Computed values

At the DFT-PBEsol level, cesium silver bismuth bromide (Cs₂AgBiBr₆) (Fm3̄m, cubic) (+2% biaxial strain in the (111) plane) shows a ΔE vs. the undeformed cell of 2.599 meV/atom and an average in-plane stress (tensile positive) of 0.605 GPa. At the PET-OMAD-S+D3(BJ) (machine-learned potential) level, Nb₃TeI₇ (P3m1, trigonal) (-1.6% uniaxial strain along [11-20]) shows a ΔE vs. the undeformed cell of 2.104 meV/atom and an applied uniaxial stress (σ > 0 for tension) of -1.428 GPa. At the DFT-r2SCAN level, the tungsten molybdenum chromium carbide W₂Mo₂CrC₅ (Amm2, orthorhombic) (-4.5% biaxial strain in the (001) plane) (remark: doubtful) shows a ΔE vs. the undeformed cell of 118.2 meV/atom. According to MACE-MPA-0 (machine-learned potential), Ag₂SnS₂Te (Cmc2₁, orthorhombic) (+1% uniaxial strain along [100]) has a ΔE vs. the undeformed cell of 0.293 meV/atom and an applied uniaxial stress (σ > 0 for tension) of 0.349 GPa. At the MACE-MPA-0 (machine-learned potential) level, MnNi₆Zn intermetallic (P6̄m2, hexagonal) (-3.6% uniaxial strain along [1-100], other dimensions held) shows a ΔE vs. the undeformed cell of 13.48 meV/atom and an applied uniaxial stress (σ > 0 for tension) of -11.13 GPa. According to DFT-PBEsol, Sn₅STe₄ (Imm2, orthorhombic) (-1.5% biaxial strain in the (100) plane) has a ΔE vs. the undeformed cell of 3.899 meV/atom and an average in-plane stress (tensile positive) of -1.414 GPa. At the MACE-MPA-0 (machine-learned potential) level, the lanthanum nickel copper germanide La₂NiCuGe₂ (P6̄m2, hexagonal) (+2% biaxial strain in the (0001) plane, other dimensions held) shows a ΔE vs. the undeformed cell of 8.914 meV/atom and an average in-plane stress (tensile positive) of 3.102 GPa. At the DFT-r2SCAN level, Gd2S3-type yttrium oxide (-2% uniaxial strain along [010]) shows a ΔE vs. the undeformed cell of 5.290 meV/atom and an applied uniaxial stress (σ > 0 for tension) of -6.433 GPa. At the PET-OMat-S (machine-learned potential) level, Zr₄HfTaMo₂C₈ (C2/m, monoclinic) (+2% biaxial strain in the (001) plane, other dimensions held) shows a ΔE vs. the undeformed cell of 17.46 meV/atom and an average in-plane stress (tensile positive) of 11.33 GPa. At the MACE-MPA-0 (machine-learned potential) level, Mn₆B₂Si (Immm, orthorhombic) (-2.4% biaxial strain in the (100) plane, other dimensions held) shows a ΔE vs. the undeformed cell of 16.50 meV/atom and an average in-plane stress (tensile positive) of -12.20 GPa. At the MACE-MPA-0 (machine-learned potential) level, Ti₂Cr intermetallic (I4/mmm, tetragonal) (-3% biaxial strain in the (001) plane) shows a ΔE vs. the undeformed cell of 17.63 meV/atom and an average in-plane stress (tensile positive) of -6.557 GPa. At the PET-OMAD-S (machine-learned potential) level, AgPS (Pnma) (+1.5% shear strain between [010] and [100]) shows a ΔE vs. the undeformed cell of 0.124 meV/atom and a shear component of the stress tensor of 0.150 GPa. According to rev-vdW-DF2, the zirconium titanium platinum sulfide Zr₂TiPtS₈ (P2/m, monoclinic) (+2.4% uniaxial strain along [010]) has a ΔE vs. the undeformed cell of 4.739 meV/atom and an applied uniaxial stress (σ > 0 for tension) of 3.141 GPa. At the PET-OMat-S (machine-learned potential) level, CePt (Cmcm) (+3.6% uniaxial strain along [100], other dimensions held) shows a ΔE vs. the undeformed cell of 10.64 meV/atom and an applied uniaxial stress (σ > 0 for tension) of 3.849 GPa. At the PET-MAD-S 1.6+D3(BJ) (machine-learned potential) level, HfS3 (Cmcm) (+1% biaxial strain in the (010) plane) shows a ΔE vs. the undeformed cell of 1.714 meV/atom and an average in-plane stress (tensile positive) of 1.311 GPa. At the DFT-HSE06 level, the iron antimonide Fe₂Sb₃ (R3̄c, rhombohedral) (+0.75% biaxial strain in the (0001) plane) (remark: doubtful) shows a ΔE vs. the undeformed cell of 0.579 meV/atom and an average in-plane stress (tensile positive) of 0.648 GPa.